Task: estimate the rev-vdW-DF2 result for adsorbed (CH3)3CN on W(110).
Answer: d(N_ads–W_surf), shortest 2.12 Å, d(C–C) in the adsorbate 1.53 Å and adsorbate C–N bond length 1.51 Å